At the rev-vdW-DF2//r2SCAN+rVV10 level, dichlorobis(cyclopentadienyl)hafnium adsorbed on a full inhibitor layer of acetylacetone (enol) (bound by Hacac + NH2* → C5H7O2* + NH3; 3.4 per nm²) on amorphous Si3N4 with 4.3 NH2 and 4.3 NH per nm² (1.16 nm² cell) (remark: not checked against measurements; one patch of a glass that a learned potential made; the slab has a lower form) shows a molecular adsorption energy (negative if bound) of -0.70 eV. According to HSE06 on r2SCAN geometries, an O atom (bonded to 3 Ga at 1.85 to 1.92 Å) in amorphous Ga-Zn oxide (Ga:Zn = 5:1) (defect-free, quenched sample 1) (remark: such values missed their lab check; a learned potential made the glass) has an oxygen-17 quadrupolar coupling C_Q of 6.28 MHz. At the ωB97M-V/SMD//B3LYP-D4 with no outer waters level, [MoO3(C2H3O2)(OH)]2− in water (distorted trigonal bipyramidal, singlet, ligand bound by 1 carboxyl O; ligand, in any protonation state: acetate) shows a Mo-O(carboxyl) bond order (Wiberg) of 0.15, a minimum Wiberg index of the Mo=O bonds of 1.45, a WBI_max(Mo=O) of 1.51 and a Mo–OH Wiberg bond index of 0.66. According to LAK on r2SCAN geometries, an O atom (bonded to 2 In and 2 Zn at 1.97 to 2.30 Å) in amorphous InGaZnO4 generated with a cooling rate of 3 K/ps (defect-free, quenched sample 3) (remark: such values missed their lab check; a learned potential made the glass) has an oxygen-17 quadrupolar coupling C_Q of 2.16 MHz. According to HSE06 on r2SCAN+rVV10 geometries, m-phase Hf0.5Zr0.5O2 (P21/c) with a cerium content of 6.25% of all cations (clamped to the polar phase's (001) plane at +3% biaxial strain, in its own lowest orientation, one quasi-random Hf15Zr15Ce2O64 cell) (remark: not checked against measurements) has a calculated E_gap (counting any defect levels) of 4.04 eV. At the PBE0-D3(BJ)//ωB97X-D3(BJ) level, the gas-phase ion-pair formation e⁻ + HfMe3 → HfMe2⁺ + CH3⁻ + e⁻ (remark: not checked against measurements) shows a reaction threshold energy from thermochemistry at 0 K of 9.47 eV. According to LC-ωPBE-D3(BJ)/SMD//B3LYP-D4 with no outer waters, the aqueous equilibrium [Hf(H2O)8]⁴⁺ + F⁻ ⇌ [HfF(H2O)7]³⁺ + H2O (remark: the same calculation in ωB97M-V/SMD missed its lab check; the method's mean absolute error on like measurements is 8.8 log units) has a log10 of the association constant at 25 °C of 26.6. At the harmonic transition-state theory on r2SCAN+rVV10//rev-vdW-DF2 level, surface decomposition of SiCl2OCH(CH3)2* to SiClOCH(CH3)2* + Cl* on the Si termination of TiSi2(111) in the C54 phase (remark: the same calculation in rev-vdW-DF2 missed its lab check on barriers) shows a log10 k_fwd (s⁻¹) at 200 °C of 8.1, a log10 k_fwd (s⁻¹) at 300 °C of 8.9, a log10 k_fwd (s⁻¹) at 400 °C of 9.5 and a base-10 logarithm of the per-site reverse rate constant in s⁻¹ at 300 °C and unit coverages of 11.2. According to ωB97M(2)//PBE0-D3(BJ), the gas-phase reaction GaEt3 → GaHEt2 + C2H4 (remark: the same calculation in ωB97M-V missed its lab check) has a single-step enthalpy barrier at 298 K of 142.3 kJ/mol. At the HSE06 ΔSCF on r2SCAN+rVV10 geometries level, a C atom (in C2H5O3Zn; bonded to 2 H, O and C) of the adsorbed product of the step O-ZnEt* + O3 → O-Zn(OOOEt)* (earlier: ZnEt2 binds at O-H and loses Et as C2H6) on hydroxyl-terminated wurtzite ZnO(0001) with bridging OH at a surface density of 5.6 nm⁻² (coverage 0.92 per nm²) (remark: not checked against measurements; the slab has an unscreened polarization field; the product may have lower forms) shows a core-level C 1s binding-energy shift (relative to C bonded to 3 H and C in gaseous ZnEt2) of -0.52 eV. According to rev-vdW-DF2, an adlayer of acac on Sc/Si-terminated ScSi(010) (axes c < a < b) (1.16 nm² cell, acac: acetylacetonate) (remark: the program warned about an electronic state; may be far too high, as forms that rebuild the surface were set aside) has a work function at an adsorbate density of 4.3 nm⁻² of 3.53 eV and a mean atoms-in-molecules (Bader) net charge per adsorbate at 4.3 per square nanometre of -0.77 e. According to scalar-relativistic r2SCAN, an isolated pair of neutral Fe and Tl atoms (lowest electronic state found) has an energy difference ΔE between the second-lowest and lowest electronic configurations found at a separation of 2.2 Å of 0.31 eV and an energy difference ΔE between the second-lowest and lowest electronic configurations found at a separation of 2.4 Å of 0.21 eV. According to DFT-PBEsol, a 2-atom In cluster on bare θ-TaN(0001), ending in Ta (lowest form found, unreacted with the surface) (remark: the same calculation in r2SCAN+rVV10 missed its lab check) has an energy released per atom when isolated adatoms aggregate into the cluster (positive if exothermic) of 0.17 eV, an energy required to detach a single atom from the cluster onto the bare surface as an isolated adatom of 0.33 eV and a per-atom atomization energy of the supported cluster, to free atoms and the bare surface of 3.50 eV. According to RPA on r2SCAN's orbitals, an extra Li atom in borosilicate glass with four B to 15 Si (charge +1, mean over cells) (remark: not checked against measurements; the glass is a bond-switching model; from 1 of 2 cells) has a ΔEm relative to r2SCAN for migration 10 Å from the lowest site of 0.03 eV. According to r2SCAN+rVV10, a surface Al atom (bonded to 6 O; 1.2 Å below the surface's top heavy atom; one of 7 alike) of surface-hydroxylated (0001) α-Al2O3 (areal density of bridging OH = 15.3 nm⁻²) has a shortest Al-O bond distance of 1.89 angstrom and an Al-O bond length (max) of 1.94 angstrom. According to HSE06 on r2SCAN geometries, a Zn atom (with a share of the trapped electrons; neighbours O at 1.99, 2.01 and 2.05 Å; nearest metal Zn at 2.64 Å; 1.55 Å from the defect) at an O vacancy (charge 0; the missing O was bonded to 1 In and 3 Zn; nearest metals Zn at 1.5 Å, Zn at 1.7 Å, Zn at 1.7 Å, Zn at 2.7 Å and In at 3.0 Å) in amorphous In-Zn mixed oxide with a molar In-to-Zn ratio of 1:1 (remark: such values missed their lab check; a learned potential made the glass; it may ionize in a larger cell; includes a lasting rearrangement of the glass) has a ⁶⁷Zn C_Q of -4.1 MHz and an EFG asymmetry parameter η of 0.71. According to RPBE ΔSCF on r2SCAN+rVV10 geometries, a surface Ru atom (bonded to 9 Ru, and to C of the adsorbate; level with the adsorbate-free surface's top heavy atom; one of 4 alike) beside reacted Cr(CO)6 (split into C4CrO4 (on Ru) and 2 × CO (on Ru)) on clean Ru(0001) (coverage 0.99 per nm²) (remark: its lab check passed, but had no case like this; other products may be lower) has a Ru 3d5/2 core-level binding energy relative to EF (calibrated against one experimental peak) of 279.62 eV and a Ru 3d5/2 binding energy shift relative to the substrate peak of -0.38 eV. According to ωB97M-V//ωB97X-D3(BJ), the gas-phase reaction e + TiClBr3 → TiBr3 + Cl⁺ + 2e (remark: not checked against measurements) has a reaction threshold energy from thermochemistry at 0 K of 16.58 eV. According to LAK on r2SCAN geometries, an In atom (neighbours O at 2.10, 2.21, 2.28 and 2.46 Å; nearest metal Ga at 2.87 Å; 2.55 Å from the defect) with the most spin in its sphere at an O vacancy holding one H (charge 0; as H on metal; the missing O was bonded to 1 In and 2 Ga; nearest metals Ga at 1.9 Å, In at 2.6 Å, Ga at 2.7 Å, In at 3.0 Å and In at 3.6 Å) in amorphous In-Ga-Zn-O (In:Ga:Zn = 1:2:1) (remark: not checked against measurements; a learned potential made the glass; the isotropic part lacks core polarization; this form is never the stable one in HSE06) has an a_iso(¹¹⁵In) of 7766 MHz, an A_min(¹¹⁵In) (hyperfine principal value of smallest magnitude) of 7665 MHz, an intermediate-magnitude principal value of the ¹¹⁵In hyperfine tensor of 7679 MHz and a ¹¹⁵In hyperfine coupling tensor principal component (largest in magnitude) of 7953 MHz. At the r2SCAN+rVV10 level, Pca21-phase ZrO2 with calcium on 3.12% of its cation sites, 1.56% of its O sites vacant to compensate and a further 1.56% vacant without compensation (stress-free, one quasi-random Zr31CaO62 cell) shows an effective coordination number of Ca of 5.9, an average bond length lav of Ca of 2.297 angstrom, an effective coordination number of Zr of 6.5, an average bond length lav of Zr of 2.142 angstrom, an effective coordination number of O of 3.4 and an average bond length lav of O of 2.144 angstrom. According to r2SCAN on r2SCAN+rVV10 geometries, one CH4 molecule in organosilicate glass (SiCOH) with one methyl group to three Si (modelled as Si30C10O55H30) (at one cell's lowest site, centred 3.07 Å from the nearest atom of the undisturbed glass, closest contact H to H 2.87 Å) (remark: not checked against measurements; the glass is a bond-switching model) has a solution energy (relative to the free gas, negative if bound) of -0.12 eV. At the DFT-HSE06 level, Ge_S point defect in suspended monolayer 1T-HfS2 (remark: not checked against measurements) shows a formation energy when neutral (from diamond-structure Ge and α-S) of 4.79 eV. At the r2SCAN-D4/SMD//B3LYP-D4 with 12 explicit outer waters level, the complexation reaction [WO4]²⁻ + C2H2O4 = [WO2(C2O4)(OH)2]²⁻ in water (ligand, in any protonation state: oxalate) (remark: not checked against measurements, and ωB97M-V/SMD's mean absolute error on binding constants is 1.8 log units) shows a common logarithm of the reaction equilibrium constant at 25 °C of 10.7. According to DFT-HSE06, V_N near the Al2O3/Al0.25Ga0.75N(0001) interface (1.5 Å into the Al0.25Ga0.75N from interface 1, the Ga face, (0001), of Al0.25Ga0.75N against Al2O3, at a site bonded to 1 Al + 3 Ga) (remark: one site in one model; one charge is only metastable; the defect moves or rebonds away from this site; this method missed its lab check; includes rebonding) has a vertical transition level relative to the valence band maximum of Al0.25Ga0.75N, q = 0 → +1 of 2.21 eV, an E(q = +1, geometry of q = 0) − E(q = +1, relaxed geometry) of 1.96 eV and a mass-weighted atomic displacement on charge capture or emission, ΔQ (+1/0) of 14.5 amu^½ Å.